Computed values

Q: What does HSE06 give for niobium diselenide (NbSe2) (#187) (layer: kind 2 of 3)?
A: The calculated bandgap in the monolayer limit is 0.50 eV.

Q: What does HSE06 give for ScInTe3 (Cmc21)?
A: The calculated bandgap in the monolayer limit is 1.25 eV.

Q: What does HSE06 give for Te2O3F2 (P-1)?
A: The calculated bandgap in the monolayer limit is 4.85 eV.

Q: What does HSE06 give for C7H4CoO2S (C2/c)?
A: The calculated bandgap in the monolayer limit is 3.18 eV.